Calculated properties

| Crystal | Space group | System | Functional | Remark | Result |
|---|---|---|---|---|---|
| a-GaZnO (Ga:Zn = 2:1) | - | O atom (bonded to 3 Ga; 3.09 Å from the defect) at an O vacancy (charge +2; the missing O was bonded to 3 Ga; nearest metals Ga at 2.0 Å, Ga at 2.2 Å, Ga at 2.4 Å, Zn at 3.1 Å and Ga at 3.1 Å) | HSE06 on r2SCAN geometries | such values missed their lab check; a learned potential made the glass | ¹⁷O quadrupole coupling constant (C_Q) 6.26 MHz |
| amorphous ZrO2 between TiN(001) electrodes with 5.2 more O per nm² | - | O atom (bonded to 4 Zr at 2.06 to 2.53 Å; 4.1 Å into the amorphous ZrO2 from the electrode's outer plane) in a stack | r2SCAN ΔSCF | atoms' shifts narrowly missed their lab check; one small model of the interface; the oxide's binding energies are probably too high | BE(O 1s) from the Fermi level after calibration against a single measured line 530.21 eV |
| the gas-phase reaction [GaMe2(NH2)]2 → 2 GaMe2(NH2) | - | - | a collision-limit estimate on CCSD(T)//PBE0-D3(BJ) | not checked against measurements | log10 of an upper bound on the high-pressure rate constant in s⁻¹ at 200 °C -0.2; log10 of an upper bound on the high-pressure rate constant in s⁻¹ at 300 °C 3.4; log10 of an upper bound on the high-pressure rate constant in s⁻¹ at 400 °C 5.9 |
| Os2Al3 | I4/mmm | Al vacancy, the 4e Al site | PBEsol + dilute-defect thermodynamics | not checked against measurements | E_f,eff (low T, stoichiometric composition) 2.37 eV |
| few-layer MoSe2 with 4 layers stacked as AbA–CaC–AbA–BcB | - | sites lettered from the bottom, anions in capitals | DFT-LDA | not checked against measurements | difference in mean electrostatic potential at the atomic sites (layer 2 minus layer 1, counted from the bottom) 78.3 mV; difference in mean electrostatic potential at the atomic sites (layer 3 minus layer 2, counted from the bottom) -65.9 mV; difference in mean electrostatic potential at the atomic sites (layer 4 minus layer 3, counted from the bottom) -81.3 mV |
| CH3CHCH adsorbate on the Al/Sc-terminated Al3Sc(111) facet | - | - | optB88-vdW//rev-vdW-DF2 | the same calculation in rev-vdW-DF2 missed its lab check | ΔE_form (ref. CH4(g) and H2(g)) 2.42 eV |
| bare, unpassivated (110) RuAl | - | Cl atom (in CH3AlCl; bonded to Al, and to Ru of the surface) of reacted AlMeCl2 (split into CH3AlCl (on Ru) and Cl (on Al and Ru)), coverage 1.00 per nm² | RPBE ΔSCF on r2SCAN+rVV10 geometries | not checked against measurements; other products may be lower | core-level Cl 2p3/2 binding-energy shift (relative to Cl bonded to Al in gaseous AlMeCl2, after adding the adsorbate-free surface's work function) -2.53 eV |
| amorphous Si3N4, surface groups: 4.3 NH2/nm² + 4.3 NH/nm² | - | reaction N-H* + Ru(EtCp)2 → N-Ru(EtCp)* + EtCpH (Ru(EtCp)2 = bis(ethylcyclopentadienyl)ruthenium) at a full inhibitor layer of butanoic acid (bound by nPrCOOH + NH2* → C4H7O2* + NH3; 4.3 per nm²), 1.16 nm² cell, gas at 10 Pa | transition-state theory on rev-vdW-DF2//r2SCAN+rVV10 | not checked against measurements; from a constrained structure, not a true saddle; its edge-sharing tetrahedra may be unusually reactive; one patch of a glass that a learned potential made; the final products' energy is unknown; the slab has a lower form; with estimated vibrations | log10 of the net rate per site in s⁻¹ at 150 °C, ignoring competing reactions -67.3; log10 of the net rate per site in s⁻¹ at 250 °C, ignoring competing reactions -54.7; log10 of the net rate per site in s⁻¹ at 350 °C, ignoring competing reactions -46.2 |
| α-quartz SiO2 | P3221 | Al on Si's site next to As on Si's site, charge -1, spin 1/2, about C1 symmetry | HSE06 hybrid DFT | this charge is never the stable one | total spin-up minus spin-down population of the Al atoms 0.00 electrons; total spin-up minus spin-down population of the As atoms 0.41 electrons; total spin-up minus spin-down population of the O atoms 0.58 electrons; total spin-up minus spin-down population of the Si atoms 0.01 electrons |
| gas-phase protolysis Cu(acac)2 + N2H4 → Cu(NH2NH)(acac) + Hacac | - | Hacac: acetylacetone (enol), acac: acetylacetonate | PBE0-D3(BJ)//ωB97X-D3(BJ) | the same calculation in ωB97M-V missed its lab check on activation energies; the saddle lies below the separated products | activation enthalpy ΔH‡ at 298 K for the doublet pathway from isolated reactants 43.0 kJ/mol |
| the reaction AlH2(N(CH3)3)* → AlH(N(CH3)3)* + H* on Al-terminated θ-CuAl2(001) | - | - | rev-vdW-DF2 | the surface itself rearranges | breaking Al-H bond distance at the TS 4.13 Å; ν‡ (magnitude of the imaginary frequency, fixed slab) 402 cm-1; ZPE correction to the forward barrier -0.05 eV |
| InGaZnO4 quenched into the amorphous state at 3 K ps⁻¹ | - | O atom (bonded to 1 In and 3 Zn at 1.97 to 2.12 Å), defect-free, quenched sample 1 | r2SCAN with semicore states | such values missed their lab check; a learned potential made the glass | ¹⁷O quadrupole coupling constant (C_Q) 2.67 MHz |